DFT results

## amorphous InGaZnO4 of low density (4.75 g/cm³), Ga atom (neighbours O at 1.82, 1.83 and 1.90 Å; nearest metal In at 2.99 Å; 1.85 Å from the defect) at an O vacancy (charge +1; the missing O was bonded to 1 In and 1 Ga; nearest metals Ga at 1.9 Å, In at 1.9 Å, In at 3.2 Å, Zn at 3.5 Å and Zn at 3.9 Å)
HSE06 on r2SCAN geometries results
remark: a learned potential made the glass; this form is never the stable one in HSE06
N_s↑ − N_s↓ in the atom's PAW sphere: 0.054 electrons
on-site p spin magnetisation within the PAW radius: 0.081 electrons
spin-up minus spin-down d occupation in the atom's PAW sphere: 0.008 electrons